First-principles data

Sr<sub>2</sub>LaBiO<sub>6</sub> (R-3, No. 148), hole transport
functional: r²SCAN + spin-orbit coupling
thermopower at 900 K for a doping level of 1e+18 cm⁻³: 881 uV/K
thermopower at 900 K for a doping level of 1e+19 cm⁻³: 683 uV/K
thermopower at 900 K for a doping level of 1e+20 cm⁻³: 485 uV/K
thermopower at 900 K for a doping level of 1e+21 cm⁻³: 288 uV/K

AlVO4 (I-4)
functional: r²SCAN
average on-site harmonic force constant for aluminum: 430 N/m
average on-site harmonic force constant for vanadium: 872 N/m
average on-site harmonic force constant for oxygen: 305 N/m

SrNiIn<sub>4</sub> (Cmcm, No. 63)
functional: r²SCAN
temperature coefficient of resistance (TCR) at 300 K: 0.34 % per K
volume resistivity at 77 K: 3.5 μΩ·cm
300 K resistivity of a 8 nm line along the most conductive of the three axes: 24 μΩ·cm
current-weighted electron mean free path at 300 K: 10 nm
transport relaxation time τ<sub>tr</sub> (Drude model, 300 K): 12 fs
electronic thermal conductivity κ<sub>e</sub> at 300 K estimated using the Wiedemann-Franz law: 43 W/(m·K)

tetragonal Rb<sub>2</sub>KScF<sub>6</sub>, electron transport
functional: r²SCAN + spin-orbit coupling
highest power factor normalised by the relaxation time at 300 K: 3.1 ×10¹⁰ W/(m K² s)
highest power factor normalised by the relaxation time at 600 K: 6.9 ×10¹⁰ W/(m K² s)
highest power factor normalised by the relaxation time at 900 K: 9.8 ×10¹⁰ W/(m K² s)